Simulation summary

RPBE run on (111)-oriented cubic NiPt7 surface (Fm-3m) (remark: on the NiPt3 side of (111), O next to Ni and Pt, H to Pt) finished: RPBE energy of H2O fragments coadsorbed on neighboring sites = 0.45 eV